Calculated properties

Calculations on hexagonal Ag5 Ba1 (P6/mmm) (structure optimized with r2SCAN) with r²SCAN + Boltzmann transport with a constant mean free path (remark: this method missed its lab check; so anisotropic that a polycrystal's value can lie far from the mean) yield a single-band carrier concentration at 295 K from the absolute value of the mean R_H of 2.04 ×10²² cm⁻³ and a Hall mobility at 295 K divided by the mean free path in nm of 2.11 cm²/Vs.
With r²SCAN + Boltzmann transport with a constant mean free path, we obtain for hexagonal Mg3 Pt1 (P6_3/mmc) (structure optimized with r2SCAN) (remark: this method missed its lab check; the bands' parts of the mean Hall coefficient nearly cancel, so unequal scattering could change even its sign) a single-band carrier concentration at 295 K from the absolute value of the mean R_H of 36.7 ×10²² cm⁻³ and a Hall mobility at 295 K divided by the mean free path in nm of 0.154 cm²/Vs.
Calculations on tetragonal Cu2 Ge2 Y1 (I4/mmm) (structure optimized with r2SCAN) with PBEsol + Boltzmann transport with a constant mean free path (remark: the same calculation in r2SCAN missed its lab check) yield a single-band carrier concentration at 295 K from the absolute value of the mean R_H of 1.82 ×10²² cm⁻³ and a Hall mobility at 295 K divided by the mean free path in nm of 2.03 cm²/Vs.
With r²SCAN + SOC + Boltzmann transport with a constant mean free path, we obtain for orthorhombic La1 Ni1 (Cmcm) (r2SCAN cell and atomic positions, with b > c > a) (remark: the same calculation in r2SCAN missed its lab check; so anisotropic that a polycrystal's value can lie far from the mean) a single-band carrier concentration at 295 K from the absolute value of the mean R_H of 5.88 ×10²² cm⁻³ and a Hall mobility at 295 K divided by the mean free path in nm of 0.881 cm²/Vs.